Calculated properties

Within RPBE//rev-vdW-DF2, C adatom on the Ru(0001) surface with an initial CO areal density of 9.8 nm⁻² (1.02 nm² cell) (remark: the same calculation in rev-vdW-DF2 missed its lab check on clean surfaces) is found to have a formation energy (against CH4(g) and H2(g)) of 2.17 eV and a change in adsorption energy from the clean surface (positive if weaker) of 0.72 eV. Within HSE06 (relaxed in HSE06), molecular N₂ at an interstitial site in a-InGaZnO₄ generated with a cooling rate of 270 K/ps (at a site beside a void where it rests at charge 0 as an N2 molecule, with N bonded to In at 2.49 Å, and N bonded to no metal, Fermi level at the conduction band minimum, against N2 gas) (remark: a learned potential made the glass; not checked against measurements; without dispersion; one site in one model) is found to have a formation energy (charge 0) of 1.17 eV. Within r2SCAN+rVV10//rev-vdW-DF2, Mo(CO) adsorbed on the Mo(110) surface precovered with 8.0 × 10^14 O atoms/cm² (1.12 nm² cell) (remark: the same calculation in rev-vdW-DF2 missed its lab check on clean surfaces; the layer rearranges into a higher form than its reference, and a lower one may exist) is found to have a formation energy (against Mo(s), CH4(g), H2O(g) and H2(g)) of 2.68 eV and a change in adsorption energy from the clean surface (positive if weaker) of 0.77 eV.